With PET-MAD-S 1.6 (machine-learned potential), we obtain for Sr4PBiO (I4mm) a volume of 29 Å^3/atom.
Calculations on Cu2SnO3 (#44) with GGA-PBEsol yield a volume of 13 Å^3/atom.
Calculations on TaAg2Cu3 (P4mm) with r2SCAN+D3(BJ)-ATM yield a volume of 14 Å^3/atom.
Calculations on RuIr3Ga4 (#229) with PET-OMAD-S (machine-learned potential) yield a volume of 14 Å^3/atom.